| Crystal | Space group | Method | Result |
|---|---|---|---|
| BaNiInO<sub>4</sub> | P2/m | r2SCAN+U | net spin moment 0.00 μ_B/atom |
| Co3NiAlSi3 | P21 | r2SCAN | mass density 6.62 g/cm3; energy above the lowest-energy combination of other phases 16 meV/atom; cohesive energy (E<sub>coh</sub>) 5.07 eV atom⁻¹; DOS at the Fermi level 0.20 per eV per atom |
| CrO (chromium monoxide) | P4<sub>2</sub>/mmc | r2SCAN+U | mass density 4.80 g/cm3; energy above the lowest-energy combination of other phases 79 meV/atom |
| Mn<sub>2</sub>Fe<sub>2</sub>GaGe | P3m1 | r2SCAN | mass density 7.78 g/cm3; energy above the lowest-energy combination of other phases 87 meV/atom; cohesive energy (E<sub>coh</sub>) 3.83 eV atom⁻¹; DOS at the Fermi level 0.50 per eV per atom |
| Fe<sub>2</sub>Co<sub>3</sub>Sn | C2/m | r2SCAN | maximum local moment m<sub>max</sub> 2.79 μ_B; magnetic polarization J 1.66 T; absolute spin polarisation at the Fermi level 53 % |
| BaIn<sub>2</sub>ZrSe<sub>6</sub> | P-1 | r2SCAN | volume 32.0 Å^3/atom |
| Ni<sub>2</sub>·H<sub>2</sub>O | Cmm2 | r2SCAN+rVV10 | mass density 5.57 g/cm3; energy above the lowest-energy combination of other phases 52 meV/atom; cohesive energy (E<sub>coh</sub>) 4.06 eV atom⁻¹; DOS at the Fermi level 0.46 per eV per atom |
| Ti<sub>2</sub>Nb<sub>6</sub>O<sub>11</sub> | C2/m | r2SCAN+U | ΔE<sub>f</sub> -2.70 eV atom⁻¹ |